Computed values

PBEsol run on Rh2BH (P63/mmc) finished: Allen–Dynes logarithmic average frequency = 20.9 meV, clean-limit London penetration depth = 42 nm, ξ0 (clean limit) = 914 nm, superconducting gap anisotropy on the Fermi surface = 156 %, electron–phonon coupling constant times mean square phonon energy = 533 meV²